Calculated properties

r²SCAN gives a Si vacancy near the SiO2/4H-SiC interface, with SiO2 on both polar faces (0.7 Å into the 4H-SiC from interface 1, the Si face, (0001), of 4H-SiC against SiO2, at a site bonded to 3 C + 1 O) (remark: one site in one model; not converged with the cell's size; the same calculation in HSE06 missed its lab check) a thermodynamic charge-state transition energy (-2/-3) measured from the valence band top of 4H-SiC of 2.46 eV.

TASK gives a near-interface V_O at the 4H-SiC(0001)/Al2O3 interface (1.8 Å from the C-face 4H-SiC (000-1) interface (interface 2) into the amorphous Al2O3, bonded to 3 Al) (remark: one site in one model; the glass itself may hold the carrier; not converged with the cell's size; the same calculation in HSE06 missed its lab check) a thermodynamic charge-state transition energy (-1/-2) measured from the valence band top of 4H-SiC of 2.72 eV.